Relaxed structures from a DFT study of W on Si's site at the C core of the basal 30° Shockley partial in SiC (P63mc)

They can include metastable forms and reference structures, such as a clean host or a free molecule. Learned potentials proposed many of the starting structures, and made any amorphous part.

The defect in the dipole's cell (C448Si447W), relaxed in r2SCAN:
896
Lattice="19.1785 -20.1684 -0.681 18.2296 20.1684 0.7312 0 0 12.3107" pbc="T T T"
Si 20.818 -2.199 0.131
C 15.396 -0.329 0.079
C 17.268 -17.957 0.193
Si 20.833 -17.333 0.198
C 20.897 -5.353 0.24
Si 19.105 -4.729 0.226
C 19.052 -2.834 0.154
C 24.432 -2.8 0.184
Si 15.49 -2.218 0.185
Si 26.208 -2.137 0.196
C 15.552 -15.435 0.286
C 20.886 -15.442 0.252
Si 19.112 -14.809 0.261
C 19.141 -12.913 0.291
C 24.501 -12.924 0.318
Si 15.585 -12.288 0.324
Si 20.925 -12.289 0.293
C 15.593 -10.404 0.323
C 20.932 -10.398 0.303
Si 17.369 -9.772 0.301
Si 22.714 -9.762 0.325
C 17.362 -7.879 0.282
C 22.706 -7.861 0.318
Si 15.582 -7.26 0.295
Si 20.918 -7.244 0.283
C 15.562 -5.375 0.266
Si 13.781 -4.754 0.303
Si 24.473 -4.696 0.278
C 13.74 -2.86 0.264
Si 10.248 -2.289 0.321
C 13.806 -12.904 0.363
C 10.258 -10.392 0.424
C 26.288 -10.402 0.388
Si 12.037 -9.775 0.373
C 12.033 -7.893 0.351
Si 10.253 -7.285 0.412
Si 26.285 -7.211 0.394
C 10.249 -5.413 0.413
C 26.28 -5.299 0.359
Si 28.071 -9.766 0.455
C 28.067 -7.854 0.479
Si 8.481 -4.783 0.492
Si 29.895 -4.698 0.545
C 8.48 -2.891 0.533
C 31.673 -5.35 0.598
C 29.939 -2.801 0.604
Si 4.997 -2.226 0.647
C 3.218 -2.847 0.665
Si 31.752 -2.191 0.691
C 5.068 -0.331 0.748
W 8.686 0.277 0.714
C 31.879 -0.297 0.837
Si 3.32 0.311 0.776
Si 35.418 0.321 0.839
Si 30.141 0.344 0.91
C 3.424 2.202 0.878
Si 7.038 2.784 0.946
C 30.202 2.242 1.025
Si 33.738 2.845 0.962
C 7.088 4.688 1.006
Si 5.301 5.341 0.97
Si 7.112 7.863 1.046
C 8.893 2.233 1.073
Si 28.48 2.971 1.142
Si 10.704 5.306 1.139
Si 32.017 5.374 1.069
C 10.692 7.218 1.132
C 28.491 4.827 1.162
Si 26.71 5.42 1.24
C 26.709 7.297 1.23
Si 12.475 7.857 1.211
Si 28.488 7.903 1.171
C 12.466 9.756 1.22
Si 24.927 10.397 1.225
C 24.929 12.279 1.22
C 24.999 2.252 1.315
C 12.501 4.688 1.266
C 23.183 4.752 1.321
Si 16.079 5.35 1.33
Si 21.405 5.372 1.342
C 16.053 7.247 1.286
C 21.385 7.264 1.309
Si 17.829 7.876 1.306
Si 23.154 7.896 1.284
C 17.818 9.765 1.293
C 23.15 9.775 1.265
Si 14.25 10.391 1.264
Si 19.597 10.398 1.292
C 14.253 12.292 1.284
C 19.603 12.291 1.299
Si 12.472 12.924 1.25
Si 17.827 12.915 1.309
Si 23.157 12.904 1.268
C 17.852 14.804 1.34
C 23.172 14.786 1.299
Si 16.08 15.438 1.34
Si 21.408 15.429 1.336
Si 25.073 0.352 1.436
C 14.345 2.191 1.423
C 19.708 2.216 1.427
Si 12.532 2.79 1.361
Si 17.92 2.837 1.426
Si 23.224 2.864 1.371
C 17.867 4.726 1.359
C 16.13 17.334 1.401
Si 17.92 17.963 1.418
C 23.343 -0.297 1.525
Si 19.807 0.32 1.532
C 17.999 19.859 1.497
C 18.059 -0.321 1.571
Si 14.446 0.298 1.589
C 19.929 -17.959 1.723
Si 18.165 -17.329 1.74
C 16.393 -2.846 1.724
C 21.73 -2.823 1.692
Si 18.15 -2.21 1.681
Si 23.501 -2.182 1.688
C 12.65 -0.348 1.675
C 18.215 -15.439 1.794
Si 16.446 -14.805 1.824
Si 21.789 -14.812 1.8
C 21.818 -12.914 1.83
Si 18.251 -12.289 1.834
C 18.26 -10.401 1.839
Si 20.039 -9.767 1.838
C 14.695 -7.881 1.843
C 20.031 -7.871 1.824
Si 18.248 -7.252 1.814
C 18.225 -5.364 1.777
C 23.582 -5.334 1.819
Si 16.441 -4.739 1.787
Si 21.782 -4.718 1.774
C 27.206 -2.721 1.816
Si 12.825 -2.231 1.794
C 16.471 -12.913 1.854
Si 12.924 -12.276 1.912
Si 23.606 -12.292 1.854
C 12.928 -10.398 1.903
C 23.61 -10.395 1.871
Si 14.703 -9.771 1.864
Si 25.394 -9.759 1.917
C 25.388 -7.847 1.922
Si 12.914 -7.266 1.878
Si 23.597 -7.23 1.862
C 12.894 -5.379 1.859
Si 11.115 -4.754 1.932
Si 27.191 -4.654 1.904
C 11.066 -2.828 1.934
Si 9.365 -9.775 1.971
C 9.362 -7.899 1.956
Si 7.589 -7.277 2.018
Si 28.965 -7.223 2.036
C 7.597 -5.399 2.041
C 28.975 -5.317 2.052
Si 5.833 -4.758 2.104
Si 7.646 -2.286 2.137
Si 29.051 -2.159 2.144
Si 32.581 -4.722 2.161
C 5.862 -2.865 2.166
C 32.631 -2.825 2.229
Si 2.345 -2.209 2.216
Si 34.43 -2.201 2.267
C 7.724 -0.409 2.327
C 2.416 -0.314 2.295
Si 0.663 0.319 2.317
Si 5.972 0.3 2.296
Si 27.635 0.55 2.347
C 34.519 -0.306 2.367
Si 32.761 0.329 2.403
Si 4.336 2.827 2.437
C 29.273 -0.293 2.455
C 6.115 2.184 2.459
C 32.844 2.219 2.496
C 4.391 4.718 2.493
Si 31.092 2.861 2.566
C 31.125 4.75 2.614
Si 8.003 5.315 2.571
C 8.009 7.226 2.591
C 27.62 2.368 2.705
Si 9.823 2.773 2.683
C 9.804 4.676 2.657
Si 29.37 5.418 2.693
C 29.377 7.295 2.702
Si 9.794 7.854 2.661
C 9.788 9.758 2.684
Si 11.57 10.395 2.749
Si 25.852 2.917 2.824
C 25.828 4.79 2.797
Si 13.399 5.333 2.807
Si 24.055 5.396 2.844
C 13.377 7.235 2.766
C 24.044 7.281 2.82
Si 15.156 7.868 2.814
Si 20.494 7.884 2.846
Si 25.818 7.902 2.776
C 15.145 9.76 2.809
C 20.486 9.769 2.829
C 25.816 9.776 2.756
Si 16.926 10.395 2.83
Si 22.262 10.401 2.808
C 11.57 12.302 2.774
C 16.932 12.291 2.843
C 22.267 12.288 2.81
Si 15.153 12.916 2.832
Si 20.495 12.913 2.839
C 11.625 2.151 2.914
C 22.357 2.229 2.929
C 15.193 4.715 2.87
C 20.528 4.736 2.893
Si 18.747 5.361 2.891
C 18.722 7.255 2.851
C 15.177 14.808 2.863
C 20.515 14.8 2.87
Si 18.748 15.435 2.888
C 18.793 17.329 2.946
C 26.054 -0.247 2.989
Si 22.446 0.335 3.045
C 17.04 2.206 2.975
Si 15.243 2.824 2.951
Si 20.578 2.847 2.951
C 15.4 -0.333 3.122
C 20.7 -0.312 3.09
Si 17.148 0.31 3.083
C 19.051 -2.834 3.234
Si 15.49 -2.222 3.25
Si 20.815 -2.199 3.21
C 17.268 -17.957 3.27
Si 20.831 -17.331 3.275
C 20.886 -15.441 3.329
Si 19.112 -14.808 3.339
C 15.563 -5.376 3.34
C 20.896 -5.354 3.319
Si 19.105 -4.729 3.305
C 13.742 -2.866 3.32
C 24.448 -2.787 3.26
Si 26.236 -2.118 3.28
Si 11.774 0.257 3.276
C 15.552 -15.434 3.363
C 13.807 -12.904 3.44
C 19.14 -12.913 3.369
C 24.5 -12.922 3.395
Si 15.585 -12.288 3.4
Si 20.925 -12.289 3.37
C 15.593 -10.404 3.398
C 20.932 -10.398 3.381
Si 12.037 -9.775 3.448
Si 17.369 -9.772 3.378
Si 22.714 -9.763 3.403
C 12.034 -7.894 3.428
C 17.362 -7.879 3.358
C 22.705 -7.862 3.396
Si 15.583 -7.261 3.372
Si 20.918 -7.244 3.361
C 26.282 -5.299 3.435
Si 13.783 -4.757 3.376
Si 24.479 -4.689 3.355
C 10.257 -10.391 3.502
C 26.288 -10.401 3.466
Si 28.071 -9.766 3.533
Si 10.254 -7.288 3.479
Si 26.285 -7.21 3.471
C 10.25 -5.418 3.482
C 28.067 -7.854 3.557
Si 8.479 -4.798 3.583
Si 29.893 -4.699 3.627
C 8.477 -2.927 3.65
Si 10.227 -2.31 3.581
C 31.672 -5.35 3.676
C 3.214 -2.846 3.74
C 29.935 -2.803 3.694
Si 4.99 -2.221 3.724
Si 31.747 -2.187 3.775
C 5.055 -0.325 3.812
Si 3.311 0.314 3.845
C 31.859 -0.293 3.934
Si 8.592 0.272 3.895
Si 35.42 0.321 3.917
Si 30.101 0.352 4.005
C 3.422 2.204 3.954
Si 7.034 2.809 4.036
Si 33.738 2.846 4.039
Si 5.298 5.346 4.048
C 8.816 2.149 4.112
C 30.204 2.24 4.109
C 7.082 4.699 4.084
Si 32.018 5.374 4.146
Si 7.111 7.863 4.124
C 10.211 -0.506 4.164
Si 28.474 2.927 4.228
C 28.486 4.802 4.244
Si 10.709 5.315 4.218
C 10.695 7.224 4.213
Si 28.488 7.906 4.248
C 12.509 4.696 4.34
Si 26.712 5.414 4.318
C 26.71 7.294 4.308
Si 12.477 7.859 4.29
C 12.467 9.758 4.298
C 23.15 9.775 4.342
Si 14.25 10.392 4.342
Si 24.927 10.398 4.302
C 24.929 12.28 4.296
Si 12.472 12.924 4.328
Si 23.157 12.906 4.344
C 24.998 2.261 4.389
Si 12.551 2.802 4.437
Si 23.225 2.865 4.446
C 17.866 4.725 4.437
C 23.183 4.753 4.398
Si 16.078 5.349 4.408
Si 21.405 5.373 4.419
C 16.053 7.246 4.364
C 21.384 7.264 4.387
Si 17.829 7.876 4.383
Si 23.154 7.896 4.361
C 17.818 9.765 4.371
Si 19.597 10.398 4.37
C 14.253 12.293 4.361
C 19.603 12.291 4.377
Si 17.827 12.915 4.387
C 17.852 14.804 4.418
C 23.171 14.789 4.373
Si 16.08 15.438 4.417
Si 21.407 15.43 4.412
Si 25.113 0.369 4.497
C 14.366 2.193 4.498
C 19.706 2.215 4.506
Si 17.918 2.835 4.505
C 16.131 17.333 4.478
Si 17.92 17.963 4.496
C 18.042 -0.32 4.649
C 23.363 -0.289 4.585
Si 19.798 0.319 4.611
C 18 19.859 4.576
C 12.841 -0.364 4.733
Si 14.534 0.297 4.654
C 19.93 -17.96 4.801
Si 18.165 -17.329 4.819
Si 21.784 -4.716 4.85
C 16.384 -2.843 4.802
C 21.734 -2.82 4.767
Si 18.144 -2.209 4.759
Si 23.506 -2.174 4.76
C 18.214 -15.439 4.873
Si 16.445 -14.805 4.902
Si 21.788 -14.81 4.879
C 16.47 -12.912 4.932
C 21.817 -12.913 4.908
Si 18.251 -12.289 4.912
Si 23.606 -12.293 4.933
C 18.259 -10.402 4.917
C 23.61 -10.396 4.95
Si 14.708 -9.778 4.942
Si 20.038 -9.768 4.916
C 14.706 -7.894 4.921
C 20.03 -7.872 4.902
Si 18.246 -7.253 4.892
Si 23.598 -7.23 4.938
C 12.928 -5.42 4.936
C 18.223 -5.364 4.854
C 23.583 -5.335 4.893
Si 16.437 -4.738 4.865
C 27.197 -2.731 4.897
Si 12.873 -2.26 4.868
Si 12.925 -12.275 4.989
C 12.929 -10.398 4.981
Si 9.366 -9.773 5.049
Si 25.394 -9.759 4.995
C 9.365 -7.894 5.034
C 25.388 -7.846 4.999
Si 12.931 -7.287 4.955
Si 11.155 -4.838 5.008
Si 27.188 -4.657 4.983
C 11.166 -3.007 5.004
Si 7.588 -7.282 5.097
Si 28.965 -7.224 5.114
C 7.589 -5.41 5.121
C 28.973 -5.321 5.131
Si 5.828 -4.758 5.181
Si 32.582 -4.723 5.238
C 5.841 -2.869 5.243
Si 7.601 -2.253 5.201
Si 29.022 -2.148 5.223
C 32.636 -2.828 5.304
Si 2.349 -2.209 5.296
Si 34.432 -2.201 5.344
C 7.607 -0.357 5.327
C 2.425 -0.314 5.378
C 34.525 -0.306 5.442
Si 0.667 0.318 5.398
Si 5.92 0.304 5.381
C 29.161 -0.263 5.516
Si 32.772 0.331 5.472
C 6.099 2.19 5.535
Si 4.33 2.833 5.516
C 32.848 2.221 5.574
Si 31.096 2.863 5.64
C 4.387 4.722 5.571
Si 8.005 5.313 5.646
Si 9.805 2.746 5.711
C 9.801 4.658 5.718
C 31.127 4.751 5.691
C 8.01 7.224 5.669
Si 9.795 7.855 5.74
C 27.591 2.372 5.778
Si 29.372 5.42 5.762
C 13.377 7.233 5.845
C 29.378 7.296 5.776
C 9.787 9.759 5.763
C 25.816 9.777 5.833
Si 11.57 10.395 5.827
C 10.244 -0.517 5.912
Si 25.837 2.928 5.899
C 25.822 4.797 5.876
Si 13.399 5.331 5.888
Si 24.052 5.399 5.922
C 18.722 7.255 5.929
C 24.042 7.283 5.898
Si 15.156 7.867 5.892
Si 20.495 7.884 5.924
Si 25.818 7.903 5.852
C 15.145 9.76 5.887
C 20.486 9.77 5.907
Si 16.926 10.394 5.908
Si 22.262 10.401 5.886
C 11.569 12.302 5.852
C 16.932 12.291 5.921
C 22.267 12.29 5.887
Si 15.153 12.916 5.91
Si 20.495 12.914 5.916
C 15.178 14.807 5.941
C 20.516 14.801 5.948
C 25.947 -0.285 6.046
C 11.643 2.156 5.961
C 22.361 2.229 6.006
Si 15.242 2.824 6.032
Si 20.58 2.846 6.029
C 15.194 4.714 5.952
C 20.53 4.735 5.97
Si 18.748 5.36 5.968
Si 18.748 15.436 5.966
C 18.794 17.33 6.025
Si 22.458 0.335 6.112
Si 27.589 0.554 6.141
C 17.04 2.206 6.057
C 15.399 -0.331 6.231
C 20.708 -0.311 6.163
Si 11.873 0.263 6.192
Si 17.148 0.311 6.181
C 17.267 -17.957 6.349
C 19.052 -2.834 6.309
C 24.432 -2.8 6.339
Si 15.493 -2.22 6.339
Si 20.818 -2.199 6.286
Si 20.832 -17.332 6.354
C 15.552 -15.435 6.441
C 20.886 -15.442 6.407
Si 19.112 -14.809 6.417
C 19.141 -12.913 6.446
Si 20.925 -12.289 6.449
C 17.363 -7.88 6.437
Si 20.918 -7.244 6.439
C 15.564 -5.377 6.421
C 20.897 -5.353 6.396
Si 19.105 -4.729 6.381
Si 24.473 -4.696 6.433
C 13.746 -2.865 6.416
Si 26.208 -2.137 6.352
C 13.806 -12.904 6.518
C 24.502 -12.927 6.473
Si 15.585 -12.289 6.479
C 15.593 -10.405 6.478
C 20.932 -10.398 6.459
C 26.288 -10.403 6.544
Si 12.038 -9.776 6.528
Si 17.369 -9.772 6.456
Si 22.714 -9.762 6.481
C 12.034 -7.895 6.506
C 22.706 -7.861 6.474
Si 15.584 -7.262 6.45
Si 26.284 -7.21 6.549
C 26.28 -5.299 6.515
Si 13.784 -4.758 6.458
Si 10.252 -2.326 6.482
C 10.258 -10.393 6.579
Si 28.071 -9.766 6.611
C 28.066 -7.854 6.635
Si 10.254 -7.29 6.566
C 10.25 -5.42 6.566
Si 8.48 -4.791 6.646
Si 29.894 -4.698 6.7
C 8.488 -2.912 6.686
C 31.672 -5.35 6.753
C 3.216 -2.846 6.822
C 29.939 -2.801 6.76
Si 4.994 -2.223 6.807
Si 31.752 -2.191 6.846
Si 8.667 0.245 6.766
C 5.063 -0.329 6.911
Si 3.317 0.312 6.938
C 31.879 -0.297 6.993
Si 35.417 0.321 6.995
C 3.423 2.202 7.034
Si 30.141 0.344 7.066
Si 7.051 2.786 7.105
Si 33.738 2.845 7.117
Si 5.304 5.338 7.125
C 8.851 2.113 7.165
C 30.202 2.242 7.181
C 7.092 4.684 7.16
Si 32.017 5.374 7.224
Si 7.112 7.861 7.201
Si 28.48 2.971 7.297
C 28.491 4.827 7.317
Si 10.702 5.299 7.29
C 10.692 7.214 7.288
Si 28.488 7.903 7.326
C 12.502 4.687 7.42
Si 26.71 5.42 7.395
C 16.054 7.247 7.442
C 26.709 7.296 7.385
Si 12.475 7.856 7.367
Si 23.154 7.895 7.439
C 12.465 9.756 7.375
C 17.819 9.765 7.449
C 23.149 9.774 7.42
Si 14.249 10.391 7.419
Si 19.597 10.398 7.448
Si 24.926 10.396 7.38
C 14.253 12.292 7.439
C 24.927 12.276 7.374
Si 12.472 12.924 7.406
Si 23.158 12.906 7.423
C 24.999 2.252 7.47
Si 12.531 2.788 7.512
Si 23.224 2.864 7.526
C 17.868 4.726 7.515
C 23.183 4.752 7.477
Si 16.081 5.351 7.486
Si 21.405 5.372 7.498
C 21.384 7.264 7.465
Si 17.83 7.876 7.461
C 19.603 12.291 7.455
Si 17.827 12.915 7.464
C 17.851 14.804 7.495
C 23.172 14.789 7.453
Si 16.08 15.438 7.495
Si 21.408 15.429 7.492
Si 25.073 0.352 7.591
C 14.347 2.19 7.577
C 19.709 2.215 7.582
Si 17.922 2.837 7.582
C 16.129 17.334 7.557
Si 17.919 17.963 7.574
C 18.061 -0.322 7.725
C 23.342 -0.297 7.68
Si 14.462 0.297 7.745
Si 19.808 0.32 7.687
C 17.997 19.859 7.654
C 21.73 -2.822 7.848
Si 18.151 -2.21 7.836
Si 23.501 -2.182 7.843
C 12.681 -0.355 7.826
C 19.929 -17.959 7.878
Si 18.165 -17.329 7.896
C 18.215 -15.439 7.95
C 18.226 -5.365 7.932
Si 16.442 -4.739 7.942
Si 21.782 -4.718 7.929
C 16.395 -2.846 7.88
Si 12.835 -2.24 7.947
Si 16.446 -14.805 7.979
Si 21.793 -14.816 7.956
C 16.471 -12.913 8.009
C 21.819 -12.916 7.986
Si 18.252 -12.29 7.99
Si 23.607 -12.294 8.009
C 18.26 -10.402 7.994
C 23.61 -10.397 8.027
Si 14.704 -9.773 8.02
Si 20.039 -9.768 7.994
C 14.697 -7.883 7.998
C 20.031 -7.872 7.979
Si 12.916 -7.27 8.033
Si 18.248 -7.253 7.97
Si 23.597 -7.23 8.017
C 12.9 -5.386 8.014
C 23.581 -5.334 7.974
C 27.206 -2.721 7.971
Si 12.924 -12.276 8.067
C 12.929 -10.4 8.059
Si 9.365 -9.778 8.126
Si 25.394 -9.759 8.072
C 9.363 -7.903 8.111
C 25.388 -7.848 8.077
Si 11.12 -4.77 8.085
Si 27.191 -4.654 8.06
C 11.08 -2.855 8.081
Si 7.589 -7.283 8.172
Si 28.965 -7.223 8.192
C 7.596 -5.41 8.192
C 28.975 -5.317 8.208
Si 5.838 -4.755 8.258
Si 32.58 -4.722 8.316
C 5.873 -2.861 8.317
Si 7.663 -2.267 8.266
Si 29.051 -2.159 8.3
C 7.811 -0.373 8.345
C 32.631 -2.825 8.384
Si 2.344 -2.21 8.372
Si 34.429 -2.201 8.423
Si 6.019 0.282 8.438
C 2.414 -0.315 8.453
C 34.518 -0.306 8.523
Si 0.663 0.318 8.474
Si 27.635 0.55 8.502
C 29.273 -0.293 8.61
Si 32.76 0.329 8.558
C 6.126 2.171 8.609
Si 4.344 2.818 8.591
C 4.395 4.712 8.648
C 32.844 2.219 8.652
Si 31.092 2.861 8.721
Si 8.003 5.308 8.723
C 8.009 7.221 8.746
Si 9.79 2.722 8.792
C 9.794 4.644 8.794
C 31.125 4.75 8.769
Si 29.37 5.418 8.849
Si 9.794 7.852 8.815
C 9.787 9.757 8.839
C 27.62 2.368 8.86
C 13.377 7.233 8.921
C 29.377 7.295 8.857
Si 25.818 7.902 8.931
C 25.815 9.775 8.912
Si 11.57 10.394 8.904
C 11.569 12.302 8.93
Si 25.852 2.917 8.979
C 15.194 4.715 9.025
C 20.529 4.736 9.049
C 25.828 4.79 8.952
Si 13.399 5.331 8.96
Si 18.747 5.361 9.046
Si 24.055 5.396 8.999
C 18.722 7.255 9.007
C 24.043 7.281 8.975
Si 15.156 7.867 8.969
Si 20.494 7.883 9.002
C 15.145 9.76 8.964
C 20.486 9.769 8.985
Si 16.926 10.394 8.985
Si 22.262 10.4 8.963
C 16.931 12.291 8.998
C 22.267 12.288 8.964
Si 15.152 12.916 8.987
Si 20.495 12.913 8.994
C 15.177 14.808 9.019
C 20.515 14.8 9.025
Si 18.748 15.435 9.043
C 26.054 -0.247 9.145
C 11.617 2.135 9.051
C 17.042 2.206 9.13
C 22.358 2.229 9.085
Si 15.245 2.824 9.104
Si 20.579 2.847 9.107
C 18.792 17.329 9.102
C 20.7 -0.311 9.246
Si 17.154 0.31 9.24
Si 22.446 0.335 9.2
C 15.409 -0.334 9.279
C 17.268 -17.957 9.426
Si 20.834 -17.334 9.429
C 19.05 -2.834 9.39
C 24.448 -2.787 9.416
Si 15.493 -2.222 9.406
Si 20.815 -2.199 9.366
Si 26.236 -2.118 9.435
Si 11.808 0.246 9.41
C 15.552 -15.434 9.518
C 20.888 -15.443 9.484
Si 19.113 -14.809 9.494
C 19.141 -12.914 9.524
Si 20.926 -12.29 9.526
C 20.932 -10.399 9.536
Si 17.369 -9.772 9.533
C 17.363 -7.88 9.514
Si 15.584 -7.262 9.528
Si 20.918 -7.244 9.517
C 15.564 -5.377 9.496
C 20.896 -5.354 9.475
Si 13.784 -4.759 9.532
Si 19.104 -4.729 9.46
Si 24.479 -4.689 9.51
C 13.745 -2.868 9.477
C 13.807 -12.904 9.596
C 24.501 -12.925 9.551
Si 15.585 -12.289 9.555
C 15.593 -10.405 9.553
C 26.288 -10.403 9.621
Si 12.038 -9.777 9.604
Si 22.714 -9.763 9.558
C 12.036 -7.897 9.584
C 22.705 -7.862 9.551
Si 10.255 -7.293 9.635
Si 26.285 -7.211 9.626
C 10.253 -5.426 9.637
C 26.282 -5.299 9.59
C 10.257 -10.391 9.658
Si 28.071 -9.767 9.688
C 28.067 -7.854 9.712
Si 8.482 -4.807 9.726
Si 10.242 -2.338 9.711
C 31.672 -5.35 9.832
Si 29.893 -4.699 9.783
C 8.486 -2.943 9.778
C 29.935 -2.803 9.85
C 3.217 -2.847 9.892
Si 4.996 -2.225 9.874
Si 31.747 -2.187 9.931
C 5.076 -0.33 9.953
Si 8.612 0.234 9.971
Si 3.325 0.31 9.994
C 31.859 -0.293 10.089
Si 35.42 0.321 10.072
C 3.426 2.2 10.108
C 10.249 -0.53 10.204
Si 30.101 0.352 10.161
Si 7.041 2.796 10.187
Si 33.738 2.846 10.194
C 7.086 4.691 10.239
Si 5.302 5.34 10.203
C 8.821 2.122 10.267
C 30.204 2.24 10.265
Si 32.018 5.374 10.301
Si 7.112 7.861 10.279
Si 28.474 2.927 10.384
C 28.486 4.802 10.399
Si 10.705 5.303 10.359
C 10.692 7.215 10.362
Si 12.475 7.855 10.444
Si 28.487 7.905 10.404
C 24.999 2.261 10.544
C 12.506 4.69 10.49
Si 26.712 5.414 10.473
C 16.053 7.246 10.52
C 21.384 7.264 10.542
C 26.71 7.293 10.463
Si 17.829 7.876 10.539
Si 23.154 7.895 10.516
C 12.465 9.755 10.453
C 17.818 9.765 10.526
C 23.15 9.775 10.497
Si 14.249 10.391 10.497
Si 19.597 10.398 10.525
Si 24.927 10.398 10.458
C 14.253 12.292 10.517
C 19.603 12.291 10.532
C 24.929 12.279 10.452
Si 12.472 12.924 10.483
Si 17.827 12.914 10.542
Si 23.158 12.905 10.498
C 23.172 14.787 10.525
C 14.364 2.193 10.649
Si 12.546 2.796 10.58
Si 23.225 2.865 10.601
C 17.866 4.725 10.593
C 23.183 4.753 10.554
Si 16.078 5.349 10.563
Si 21.405 5.373 10.575
C 17.852 14.804 10.573
Si 16.08 15.438 10.573
Si 21.408 15.429 10.566
C 16.131 17.333 10.634
C 23.363 -0.289 10.741
Si 25.113 0.369 10.652
C 19.706 2.215 10.661
Si 17.918 2.835 10.66
Si 17.92 17.963 10.651
C 17.999 19.858 10.732
C 18.043 -0.32 10.807
Si 14.54 0.299 10.809
Si 19.798 0.32 10.768
C 21.734 -2.82 10.923
Si 18.143 -2.209 10.915
Si 23.506 -2.174 10.916
C 12.851 -0.361 10.883
C 19.932 -17.961 10.956
Si 18.166 -17.33 10.973
C 18.215 -15.44 11.028
Si 21.79 -14.812 11.034
Si 18.246 -7.252 11.047
C 18.222 -5.364 11.01
C 23.583 -5.335 11.049
Si 16.436 -4.737 11.021
Si 21.784 -4.716 11.005
C 16.383 -2.842 10.959
Si 12.87 -2.258 11.023
Si 16.446 -14.806 11.057
C 16.471 -12.912 11.087
C 21.818 -12.914 11.064
Si 12.925 -12.275 11.145
Si 18.252 -12.29 11.068
Si 23.606 -12.293 11.087
C 12.929 -10.398 11.137
C 18.259 -10.402 11.072
C 23.61 -10.396 11.104
Si 14.708 -9.778 11.098
Si 20.038 -9.768 11.071
Si 25.394 -9.759 11.15
C 14.706 -7.894 11.076
C 20.03 -7.872 11.057
Si 12.931 -7.287 11.111
Si 23.598 -7.23 11.093
C 12.929 -5.42 11.092
Si 27.188 -4.657 11.138
C 27.197 -2.731 11.052
Si 9.366 -9.773 11.205
C 9.366 -7.893 11.191
C 25.388 -7.847 11.155
Si 11.154 -4.839 11.163
C 11.164 -3.012 11.157
Si 7.589 -7.28 11.253
Si 28.965 -7.224 11.269
C 7.592 -5.406 11.276
C 28.973 -5.321 11.286
Si 5.825 -4.765 11.335
Si 7.604 -2.29 11.318
Si 32.582 -4.723 11.393
C 5.838 -2.883 11.393
Si 2.352 -2.211 11.449
Si 29.022 -2.148 11.379
C 7.616 -0.428 11.385
C 32.636 -2.828 11.459
Si 34.432 -2.201 11.499
C 2.432 -0.315 11.527
Si 5.948 0.295 11.529
C 34.525 -0.306 11.597
Si 0.671 0.317 11.55
Si 32.772 0.331 11.627
C 29.161 -0.263 11.671
C 6.105 2.185 11.685
C 32.848 2.221 11.729
Si 4.333 2.828 11.668
C 4.39 4.718 11.726
Si 31.096 2.863 11.795
C 31.127 4.751 11.846
Si 8.002 5.312 11.801
C 8.009 7.223 11.824
C 10.255 -0.524 11.889
C 27.591 2.372 11.933
Si 9.826 2.76 11.853
C 9.802 4.665 11.869
Si 29.372 5.42 11.918
C 29.378 7.296 11.931
Si 9.794 7.851 11.892
C 9.788 9.757 11.917
C 25.822 4.797 12.032
Si 13.396 5.328 12.041
C 13.375 7.231 11.999
Si 15.155 7.866 12.047
Si 25.818 7.903 12.008
C 15.144 9.759 12.042
C 25.817 9.777 11.989
Si 11.57 10.394 11.982
Si 22.263 10.401 12.041
C 11.569 12.301 12.007
C 22.268 12.289 12.042
C 11.649 2.162 12.115
Si 25.837 2.928 12.054
C 15.191 4.714 12.106
C 20.529 4.735 12.126
Si 18.747 5.36 12.123
Si 24.052 5.4 12.077
C 18.722 7.255 12.084
C 24.042 7.283 12.053
Si 20.495 7.884 12.079
C 20.486 9.77 12.062
Si 16.926 10.394 12.063
C 16.932 12.291 12.076
Si 15.153 12.915 12.065
Si 20.495 12.914 12.071
C 15.178 14.807 12.096
C 20.517 14.801 12.102
Si 18.749 15.436 12.121
C 25.947 -0.285 12.201
C 17.038 2.207 12.212
C 22.361 2.229 12.162
Si 15.239 2.824 12.186
Si 20.58 2.847 12.184
C 18.796 17.33 12.18
C 20.708 -0.311 12.319
Si 11.855 0.263 12.333
Si 17.146 0.311 12.338
Si 22.458 0.335 12.268
Si 27.589 0.554 12.297
